Simulation summary

Within HSE06, a thin (100)-oriented layer of CoPt2Ni4 (with a thickness of about 8 Å, orientation given in the ordered crystal's own axes) is found to have a theoretical VBM–CBM gap of 0.0 eV.
Within HSE06, the (10-11) face of TaNiSi (R-3m) (d_slab = 13.2 Å) is found to have a theoretical VBM–CBM gap of 0.0 eV.
The (100) surface of Zr2PdH2 (I4/mmm) (7.9 Å film) was studied in PBEsol, where its theoretical VBM–CBM gap equals 0.0 eV.
Tl2ZnF4 (I4/mmm) was studied in HSE06, where its theoretical VBM–CBM gap equals 4.9 eV.
Within PBEsol+DMFT, the (100) face of Ti2W2CN (I-4m2) (d_slab = 6.3 Å) is found to have a theoretical VBM–CBM gap of 0.0 eV.
NiBiO4 (I41md) was studied in HSE06 (remark: doubtful), where its theoretical VBM–CBM gap equals 1.0 eV.
The (11-20) face of CdHg3Se2Te2 (R3m) (d_slab = 11.2 Å) was studied in HSE12, where its theoretical VBM–CBM gap equals 1.4 eV.
H3CdSeBr3 (P1) was studied in GW (G0W0@r2SCAN), where its theoretical VBM–CBM gap equals 4.5 eV.